DFT results

At the HSE06 with spin-orbit coupling level, Bi2Sn3Sb6 (No. 166) shows a computed VBM–CBM gap of 0.00 eV. At the HSE06 hybrid DFT level, Pt24AgCa7O48 (No. 65) shows a computed VBM–CBM gap of 0.00 eV. According to HSE06 hybrid DFT, In3AsS3 (Cm) has a computed VBM–CBM gap of 1.25 eV. At the G0W0 with spin-orbit coupling level, InSiS3 (No. 162) shows a computed VBM–CBM gap of 2.43 eV. At the r2SCAN meta-GGA level, CuZr54 (No. 12) (non-spin-polarized) shows a computed VBM–CBM gap of 0.00 eV. At the HSE06 hybrid DFT level, Sc2Br3 (No. 12) shows a computed VBM–CBM gap of 1.10 eV. At the HSE06 hybrid DFT level, Al2CuAgS4 (No. 121) shows a computed VBM–CBM gap of 2.58 eV. At the HSE06 hybrid DFT level, Ge3SiO8 (P3221) shows a computed VBM–CBM gap of 5.86 eV. According to r²SCANh, FeLa16O16Se3S8 (No. 8) has a computed VBM–CBM gap of 1.26 eV. At the r²SCAN+rVV10 level, Sc2YSbTe3 (No. 11) shows a computed VBM–CBM gap of 0.00 eV. At the G0W0 with spin-orbit coupling level, SnTi2PbO6 (No. 38) shows a computed VBM–CBM gap of 3.03 eV. According to an optimally tuned hybrid with spin-orbit coupling, chalcopyrite lithium indium telluride has a computed VBM–CBM gap of 2.50 eV. In the lab, LiInTe2 (I-42d) shows a band gap of 1.46 eV (chalcopyrite). At the r²SCANh level, Ti7PbO16 (No. 1) shows a computed VBM–CBM gap of 3.40 eV. According to r2SCAN meta-GGA, Cu2Ti (No. 63) has a computed VBM–CBM gap of 0.00 eV. According to r2SCAN meta-GGA, ZnAg3Sc4 (No. 123) has a computed VBM–CBM gap of 0.00 eV. At the B3LYP level, Mg26LiSe27 (No. 225) shows a computed VBM–CBM gap of 0.00 eV.